With r²SCAN, we obtain for the (111) surface of Zr₂Ir₆B (space group Fm3̄m) (film 4.6 angstroms in thickness) a surface formation energy of 2.52 J m-2.
With r²SCAN, we obtain for the (110) surface of Cs₂CrF₆ (space group Fm3̄m) (film 12.6 angstroms in thickness) (remark: doubtful: the reference from which the result counts may be unsound) a surface formation energy of 0.03 J m-2.
Calculations on the (010) surface of CuBiO₂ (space group C2/m) (film 9.0 angstroms in thickness) with r2SCAN+D3(BJ) yield a surface formation energy of 0.55 J m-2.
With LDA, we obtain for the (110) surface of YRhPdZn (space group F4̄3m) (film 4.5 angstroms in thickness) (remark: doubtful: it includes the strain energy of another functional's geometry) a surface formation energy of 1.45 J m-2.
With LDA, we obtain for the (100) surface of HfTaSi (space group P4/nmm) (film 5.7 angstroms in thickness) (remark: doubtful: it includes the strain energy of another functional's geometry) a surface formation energy of 2.95 J m-2.
Calculations on the (100) surface of Mn₂Zr₂CGe₂ (space group I4/mmm) (film 5.7 angstroms in thickness) with HSE (remark: doubtful: it includes the strain energy of another functional's geometry) yield a surface formation energy of 1.77 J m-2.
Calculations on the (10-10) surface of MgCuP (space group P-62m) (5.4 Å film) with PET-OMat-S (machine-learned potential) yield a surface formation energy of 1.09 J m-2.
Calculations on the (100) surface of Ag₂Te₂Se (space group C2/m) (film 3.5 angstroms in thickness) with PET-OMat-S (machine-learned potential) yield a surface formation energy of 0.20 J m-2.